{"formula": "monoclinic Cu2CdSnTe2Se2", "sg": "#5", "xc": "HSE06", "computed smallest valence-to-conduction band separation at the same k-point [eV]": 0.68, "computed E_g (with SOC) [eV]": 0.54}
{"formula": "Li2SO4·H2O", "sg": "P21", "xc": "HSE06", "computed smallest valence-to-conduction band separation at the same k-point [eV]": 7.84}